Computed values

ScB₄P₅ (R3m) was studied in PBEsol, where its mean atomic volume equals 13.2 Å3/atom.
Experimentally, LiTaO3 (hexagonal, R3c) has a formation enthalpy of -1419.2 kJ/mol (298 K). Within RPBE, LiTaO3 (P4/mbm) (remark: doubtful: it includes the strain energy of another functional's geometry) is found to have a formation energy of -2.45 eV per atom.
selenium (C2/m) (P = 4.5 GPa) was studied in PBE (remark: doubtful), where its average DOS within approximately ±0.2 eV of the Fermi level equals 0.165 states/eV per atom.
Within PBE, Li₄Cd₂CS₂ (P4/mmm) is found to have a mean atomic volume of 15.9 Å3/atom.
Co₃IrSi₈ (Cmmm) (P = 4 GPa) was studied in LDA, where its average DOS within approximately ±0.4 eV of the Fermi level equals 0.341 states/eV per atom.
epsilon-Ag3Sn (Pmmn) was studied in PBE+D3, where its average DOS within approximately ±0.2 eV of the Fermi level equals 0.289 states/eV per atom.
Ag6InSn (P4/mmm) was studied in PBEsol, where its formation energy equals -0.04 eV per atom.
Ti₂Ni₂AlP (R3m) was studied in PET-OMat-S (machine-learned potential), where its G_Hill equals 78.06 GPa, its isotropic Young's modulus in the Voigt–Reuss–Hill (VRH) scheme equals 197.4 GPa, its C11 equals 239.9 GPa, its C12 equals 89.82 GPa, its C13 equals 84.84 GPa and its C33 equals 258.8 GPa.